DFT results

With r2SCAN+U shifted to the HSE06 gap, we obtain for Cs3Rb2VF9 (P-1) a refractive index at long wavelengths of 1.49, an electronic permittivity of 2.22, a refractive index at 589 nm of 1.50, a birefringence at long wavelengths of 0.013, a birefringence at 589 nm of 0.014 and a Abbe number of 62.
Calculations on AlGeLaO5 (C2/c) with r2SCAN shifted to the HSE06 gap yield a refractive index at long wavelengths of 1.87, an electronic permittivity of 3.48, a refractive index at 589 nm of 1.89, a birefringence at long wavelengths of 0.081, a birefringence at 589 nm of 0.085 and a Abbe number of 51.
Calculations on Br5CsPu (P-1) with r2SCAN+rVV10 shifted to the HSE06 gap yield a refractive index at long wavelengths of 1.97, an electronic permittivity of 3.86, a refractive index at 589 nm of 2.19, a birefringence at long wavelengths of 0.126, a birefringence at 589 nm of 0.212 and an onset of direct absorption at 1 per μm of 2.14 eV.
With r2SCAN+rVV10 shifted to the HSE06 gap, we obtain for BaHfS4Sr (I4mm) a refractive index at long wavelengths of 2.48, an electronic permittivity of 6.14, a refractive index at 589 nm of 2.70, a birefringence at long wavelengths of 0.031, a birefringence at 589 nm of 0.041 and an onset of direct absorption at 1 per μm of 1.94 eV.
Calculations on AuNpO8P2 (P-1) with r2SCAN shifted to the HSE06 gap yield a refractive index at long wavelengths of 2.03, an electronic permittivity of 4.12, a refractive index at 589 nm of 2.05, a birefringence at long wavelengths of 0.334, a birefringence at 589 nm of 0.652 and an onset of direct absorption at 1 per μm of 1.41 eV.
Calculations on Cl5CsHgK2 (Immm) with r2SCAN+rVV10 shifted to the HSE06 gap yield a refractive index at long wavelengths of 1.71, an electronic permittivity of 2.93, a refractive index at 589 nm of 1.75, a birefringence at long wavelengths of 0.053, a birefringence at 589 nm of 0.063 and a Abbe number of 26.
Calculations on AlCrIrO6 (P42nm) with r2SCAN+U shifted to the HSE06 gap yield a refractive index at long wavelengths of 4.16, an electronic permittivity of 17.3, a refractive index at 589 nm of 1.36, a birefringence at long wavelengths of 0.103, a birefringence at 589 nm of 0.695 and an onset of direct absorption at 1 per μm of 0.81 eV.
With r2SCAN shifted to the HSE06 gap + SOC, we obtain for CsCaBiCl6 (P312) a refractive index at long wavelengths of 1.76, an electronic permittivity of 3.10, a refractive index at 589 nm of 1.82, a birefringence at long wavelengths of 0.014, a birefringence at 589 nm of 0.017 and a Abbe number of 17.
Calculations on Br6NaPb2Tl (R3) with r2SCAN+rVV10 shifted to the HSE06 gap yield a refractive index at long wavelengths of 2.10, an electronic permittivity of 4.39, a refractive index at 589 nm of 2.21, a birefringence at long wavelengths of 0.021, a birefringence at 589 nm of 0.022 and a Abbe number of 13.
With r2SCAN shifted to the HSE06 gap, we obtain for C3Gd2O9 (I213) a refractive index at long wavelengths of 1.59, an electronic permittivity of 2.54, a refractive index at 589 nm of 1.61, a Abbe number of 76, an onset of direct absorption at 1 per μm of 7.66 eV and a calculated onset above band gap of 0.10 eV.
With r2SCAN+rVV10 shifted to the HSE06 gap, we obtain for lithium tellurite (P-1) a refractive index at long wavelengths of 1.83, an electronic permittivity of 3.36, a refractive index at 589 nm of 1.87, a birefringence at long wavelengths of 0.151, a birefringence at 589 nm of 0.169 and a Abbe number of 28.
With r2SCAN+rVV10 shifted to the HSE06 gap, we obtain for Cl6K3Sc (P21/c) a refractive index at long wavelengths of 1.67, an electronic permittivity of 2.78, a refractive index at 589 nm of 1.69, a birefringence at long wavelengths of 0.010, a birefringence at 589 nm of 0.011 and a Abbe number of 39.